Simulation summary

According to r2SCAN+U, tetragonal F<sub>6</sub>LiNiY in #102 (remark: the magnetic order is undecided) has a total magnetic moment per atom of 0.22 μ_B/atom. At the r²SCAN level, orthorhombic Ag<sub>2</sub>AlZn in #25 shows a total magnetic moment per atom of 0.00 μ_B/atom. At the r2SCANh level, monoclinic O<sub>4</sub>Y<sub>2</sub> in #12 shows a total magnetic moment per atom of 0.00 μ_B/atom. At the r2SCAN+U level, monoclinic Cu<sub>3</sub>NiO<sub>9</sub>P<sub>2</sub> in #14 shows a total magnetic moment per atom of 0.00 μ_B/atom. At the r²SCAN level, orthorhombic O<sub>7</sub>SbY<sub>3</sub> in #63 shows a total magnetic moment per atom of 0.00 μ_B/atom. At the r2SCAN+rVV10 level, orthorhombic Mg<sub>2</sub>O<sub>3</sub>Zn in #71 shows a total magnetic moment per atom of 0.00 μ_B/atom. According to r2SCAN+rVV10, In2SiTe6 in C2/c has a total magnetic moment per atom of 0.00 μ_B/atom. According to r²SCAN, CuZn3InS5 in C2221 has a total magnetic moment per atom of 0.00 μ_B/atom. At the r²SCAN level, monoclinic As<sub>4</sub>Ru in #12 shows a total magnetic moment per atom of 0.00 μ_B/atom. At the r2SCAN+rVV10 level, monoclinic CaGeTe<sub>2</sub> in #6 shows a total magnetic moment per atom of 0.00 μ_B/atom. According to r²SCAN, rhombohedral BaF<sub>6</sub>Si in #166 has a total magnetic moment per atom of 0.00 μ_B/atom. At the r²SCAN level, Cr<sub>2</sub>Mg<sub>3</sub>O<sub>12</sub>Si<sub>3</sub> garnet shows a total magnetic moment per atom of 0.00 μ_B/atom. At the r2SCAN+rVV10 level, tetragonal SSb<sub>4</sub>Y<sub>5</sub> in #87 shows a total magnetic moment per atom of 0.00 μ_B/atom. According to r2SCAN+rVV10, hexagonal SnTi<sub>2</sub> in #194 (remark: the magnetic order is undecided) has a total magnetic moment per atom of 0.01 μ_B/atom. At the r2SCAN+rVV10 level, Pr4InTe3 in Pm-3m (remark: 4f moments left out) shows a total magnetic moment per atom of 0.00 μ_B/atom. According to r2SCAN+rVV10, orthorhombic BaO<sub>4</sub>Y<sub>2</sub> in #62 has a total magnetic moment per atom of 0.00 μ_B/atom. At the r2SCAN+D4 level, dimorphite (As4S3) in Pnma shows a total magnetic moment per atom of 0.00 μ_B/atom. According to r²SCAN, tetragonal C<sub>4</sub>Nb<sub>4</sub>Sc in #87 has a total magnetic moment per atom of 0.00 μ_B/atom. At the r²SCAN level, chalcopyrite AgAlS2 in I-42d shows a total magnetic moment per atom of 0.00 μ_B/atom. According to r²SCAN, orthorhombic IrPrZr in #62 (remark: 4f moments left out) has a total magnetic moment per atom of 0.00 μ_B/atom. According to r2SCAN+rVV10, tetragonal Cd<sub>4</sub>SSe<sub>3</sub> in #121 has a total magnetic moment per atom of 0.00 μ_B/atom. According to r2SCAN+U, orthorhombic Ca<sub>2</sub>Cu<sub>3</sub>O<sub>5</sub> in #65 has a total magnetic moment per atom of 0.00 μ_B/atom. According to r²SCAN, HgGa2Se3 in C2/m has a total magnetic moment per atom of 0.00 μ_B/atom. According to HSEsol, orthorhombic AsBa<sub>2</sub>CdP in #36 has a total magnetic moment per atom of 0.00 μ_B/atom. At the r²SCAN level, cubic Al<sub>2</sub>HTi<sub>6</sub> in #225 shows a total magnetic moment per atom of 0.00 μ_B/atom. At the r2SCAN+U level, trigonal Cr<sub>2</sub>O<sub>6</sub>U in #162 shows a total magnetic moment per atom of 0.00 μ_B/atom. According to r²SCAN, orthorhombic Ni<sub>3</sub>P<sub>3</sub>Zr<sub>2</sub> in #62 has a total magnetic moment per atom of 0.00 μ_B/atom. At the r2SCAN+rVV10 level, tetragonal CuN<sub>3</sub>Pr<sub>3</sub> in #123 (remark: 4f moments left out) shows a total magnetic moment per atom of 0.00 μ_B/atom. At the r²SCAN level, calcium ferrite-type Al<sub>2</sub>CaO<sub>4</sub> shows a total magnetic moment per atom of 0.00 μ_B/atom. At the HSEsol level, iridarsenite (As<sub>2</sub>Ir) shows a total magnetic moment per atom of 0.00 μ_B/atom. According to r²SCAN, hexagonal Pd<sub>5</sub>Sr<sub>4</sub>Zn<sub>3</sub> in #187 has a total magnetic moment per atom of 0.00 μ_B/atom. At the HSE06 level, kesterite Cu<sub>2</sub>Se<sub>4</sub>SnZn in #82 shows a total magnetic moment per atom of 0.00 μ_B/atom.